Computed values

- orthorhombic Ba2HfSSeTe2 (Immm, no. 71), biaxial ε_∥ = +0.8%, (010) plane: hybrid DFT (HSE06) maximum first-shell S–neighbour separation r_max 2.503 Å, strain perpendicular to the (010) plane -0.384 %
- monoclinic C6Cl4S4 (P2_1/c, no. 14), -1.2% uniaxial strain parallel to [001]: r2SCAN+D3(BJ) maximum first-shell S–neighbour separation r_max 1.759 Å, mean transverse normal strain -0.045 %
- orthorhombic CdPb3SSe3 (Imm2, no. 44), +1% uniaxial strain parallel to [100]: r2SCAN+rVV10 maximum first-shell S–neighbour separation r_max 2.926 Å, mean transverse normal strain -0.247 %
- Y4SnSbS2 (P2/m), -1.6% biaxial strain in the (010) plane: DFT (r2SCAN) maximum first-shell S–neighbour separation r_max 2.893 Å, strain perpendicular to the (010) plane 1.233 %
- orthorhombic InPSTe2 (Imm2, no. 44): DFT (r2SCAN) maximum first-shell S–neighbour separation r_max 2.986 Å
- Mg2Ge3ZnS6 (P2/m), at 6 GPa: DFT (r2SCAN) maximum first-shell S–neighbour separation r_max 2.598 Å, change in cell volume -6.696 %
- C6Cl2N2S4 (P21/c), at 6 GPa: r2SCAN+D3(BJ) maximum first-shell S–neighbour separation r_max 1.718 Å, change in cell volume -18.59 %
- C6H4Br2O2S (Pc), +1% biaxial strain in the (001) plane: r2SCAN+D3(BJ) maximum first-shell S–neighbour separation r_max 1.725 Å, strain perpendicular to the (001) plane -0.388 %
- orthorhombic AgCNS, biaxial ε_∥ = +1%, (001) plane: DFT (r2SCAN) maximum first-shell S–neighbour separation r_max 1.645 Å, strain perpendicular to the (001) plane -1.510 %
- orthorhombic Nb3S8Ta (Imm2, no. 44): r2SCAN+D3(BJ) maximum first-shell S–neighbour separation r_max 2.491 Å
- orthorhombic S3Sb2, biaxial ε_∥ = -0.75%, (100) plane: r2SCAN+D3(BJ) maximum first-shell S–neighbour separation r_max 2.664 Å, strain perpendicular to the (100) plane 0.656 %
- C26H10F4S4 (P21/c), at 2 GPa: r2SCAN+D3(BJ) maximum first-shell S–neighbour separation r_max 1.756 Å, change in cell volume -9.674 %
- Pb4SSe2Te (F222), -1.5% biaxial strain in the (110) plane: DFT (r2SCAN) maximum first-shell S–neighbour separation r_max 3.116 Å, strain perpendicular to the (110) plane 1.114 %
- triclinic Pt8S7Se (P1, no. 1), +1.6% uniaxial strain parallel to [010]: hybrid DFT (HSE06) maximum first-shell S–neighbour separation r_max 2.379 Å, mean transverse normal strain -0.531 %
- cyclododecasulfur (S), biaxial ε_∥ = -1.5%, (001) plane: r2SCAN+D3(BJ) maximum first-shell S–neighbour separation r_max 2.051 Å, strain perpendicular to the (001) plane 0.894 %
- triclinic C8H16N2O8S2 (P-1, no. 2), -1.5% uniaxial strain parallel to [001]: HSE06+D3 maximum first-shell S–neighbour separation r_max 1.338 Å